First-principles data

We ran rev-vdW-DF2 on MoO₂Br₂ on silicon-terminated tetragonal MoSi₂(112) with a pre-existing CH₃ coverage of 6.5 per nm² (slab area 1.24 × 10⁻¹⁴ cm² per cell) (remark: the layer has a lower arrangement that the search missed; may include a further rebuilding of the surface; a rough estimate, and no saddle; the path's top lies elsewhere) and found that its ΔE_pen of the molecule through the layer, relative to the free gas-phase molecule is 0.26 eV.
When adsorbed SiH₂Cl₂ on the Si-terminated (111) surface of C54-phase TiSi₂ at a CH₃CH(CH₃)O precoverage of 4.4 nm⁻² (slab area 1.36 × 10⁻¹⁴ cm² per cell) is calculated with r2SCAN+rVV10//rev-vdW-DF2 (remark: the search may have missed a lower arrangement of the layer; a rough estimate, and no saddle), the ΔE_pen of the molecule through the layer, relative to the free gas-phase molecule is 1.14 eV.